Crystal & Symmetry & Method & abs(ΔE$_{f}$(RPA) − ΔE$_{f}$(DFT)) [eV atom⁻¹] \\
\hline
HfAu3 & Pmmn & derived from ABINIT (r2SCAN) and from the RPA on formation and cohesion (on r2SCAN's orbitals) & 0.058 \\
CaGaGeH & P3m1 & derived from our DFT code (r2SCAN) and from the RPA on formation and cohesion (on r2SCAN's orbitals) & 0.069 \\
Sc-Pd-Zn compound Sc$_{4}$PdZn$_{3}$ & Im-3m, cubic & derived from VASP (r2SCAN) and from the RPA on formation and cohesion (on r2SCAN's orbitals) & 0.028 \\
NiIn5 & Pmma & derived from VASP (r2SCAN) and from the RPA on formation and cohesion (on r2SCAN's orbitals) & 0.002 \\
ZrTi$_{2}$N (zirconium titanium nitride) & C2/m, monoclinic & derived from our DFT code (r2SCAN) and from the RPA on formation and cohesion (on r2SCAN's orbitals) & 0.085 \\
Ca$_{7}$Ge$_{3}$N$_{2}$ & Cmmm, orthorhombic & derived from our DFT code (r2SCAN) and from the RPA on formation and cohesion (on r2SCAN's orbitals) & 0.126 \\
NaHfSe$_{2}$ (sodium hafnium selenide) & P-3m1, trigonal & derived from ABINIT (r2SCAN) and from the RPA on formation and cohesion (on r2SCAN's orbitals) & 0.038 \\
Ti4C3N & R-3m & derived from our DFT code (r2SCAN) and from the RPA on formation and cohesion (on r2SCAN's orbitals) & 0.089 \\
Y4PdGa3 & Pmm2 & derived from VASP (r2SCAN) and from the RPA on formation and cohesion (on r2SCAN's orbitals) & 0.019 \\
Sc3Se2S2 & C2/m & derived from ABINIT (r2SCAN) and from the RPA on formation and cohesion (on r2SCAN's orbitals) & 0.059 \\
Zr-Co-Zn compound Zr$_{2}$Co$_{2}$Zn & Immm, orthorhombic & derived from VASP (r2SCAN) and from the RPA on formation and cohesion (on r2SCAN's orbitals) & 0.017 \\
BaTaO$_{3}$ (barium tantalum oxide) & P6$_{3}$/mmc, hexagonal & derived from our DFT code (r2SCAN) and from the RPA on formation and cohesion (on r2SCAN's orbitals) & 0.03 \\